FeNiTl2F6 (I4/mmm) by r2SCAN+U -> calculated Eg (direct) 2.75 eV, calculated energy gap including spin-orbit interaction 2.31 eV